First-principles data

1. Cu<sub>5</sub>CsS<sub>3</sub> (Pmma, #51): r2SCAN meta-GGA shear modulus 17 GPa, Young's modulus 44 GPa
2. AlPtMn (P6<sub>3</sub>/mmc, #194), (10-12) surface: r2SCAN meta-GGA work function 4.5 eV
3. Co<sub>4</sub>Fe<sub>3</sub>Ge (R-3m, #166): r2SCAN meta-GGA density 8.56 g/cm³, energy above competing phases 2 meV/atom, cohesive energy 4.80 eV/atom, states at Fermi level 0.20 per eV per atom
4. GaInAg<sub>2</sub>Se<sub>4</sub> (I-4, #82): r2SCAN meta-GGA electronic permittivity by r2SCAN 8.02
5. CoFe (R-3m, #166): r2SCAN meta-GGA density 8.24 g/cm³, energy above competing phases 229 meV/atom, cohesive energy 4.69 eV/atom, states at Fermi level 0.58 per eV per atom [expt.: CoFe (phase not stated): density = 8.3 g/cm³ (Permendur, nominal 50% Co)]
6. CdSHI (P6<sub>3</sub>mc, #186): an optimally tuned hybrid with spin-orbit coupling calculated band gap 3.8 eV
7. AgCuInGaTe4 (I-4): r2SCAN meta-GGA volume 30 Å³ per atom
8. PbPt<sub>2</sub>Sc<sub>5</sub> (I4/mcm, #140), NSP calculation: r2SCAN meta-GGA calculated band gap 0.0 eV
9. CeBa<sub>6</sub>O<sub>8</sub> (Fm-3m, #225): Boltzmann equation in the hybrid HSE06 share of the lattice thermal conductivity that is tunnelling between modes at 300 K by the Boltzmann equation in HSE06 23.45 %, ratio of the best direction's lattice thermal conductivity to the worst's at 300 K by the Boltzmann equation in HSE06 1.00, lattice thermal conductivity in its worst direction at 300 K by the Boltzmann equation in HSE06 1.60 W/(m K), mean width of the phonons, as a share of their frequency, in HSE06 at 300 K 7.4 %, mean lattice thermal conductivity in HSE06 at 300 K 1.6 W/(m K)
10. GdLa<sub>2</sub>Si<sub>2</sub> (P4/mbm, #127), (301) surface: r2SCAN meta-GGA work function 3.0 eV
11. Ta<sub>2</sub>Te<sub>2</sub>Se (P2<sub>1</sub>/m, #11): r2SCAN meta-GGA volume 23 Å³ per atom
12. InMg<sub>2</sub>AgS<sub>4</sub> (I-42m, #121), temperature: 300: HSE06 hybrid DFT lattice thermal conductivity along c at 300 K by the Boltzmann equation in HSE06 2.90 W/(m K)
13. RuBiTe (P2<sub>1</sub>/c, #14), temperature: 600, bands: hse06, carriers: electrons, doping: 19: r²SCAN's bands fitted to HSE06's (without spin-orbit coupling) band gap of the bands used, in HSE06 0.80 eV
14. Al<sub>2</sub>Nd<sub>4</sub>O<sub>9</sub> (P2<sub>1</sub>/c, #14): r²SCAN+rVV10 volume 15 Å³ per atom
15. GaTiSi (Cmcm, #63): DFT (PBEsol) volume 15 Å³ per atom
16. In4SnSe8 (P-4), (103) surface: r²SCAN+rVV10 (remark: perhaps lowered by a distortion) surface energy 0.5 J/m²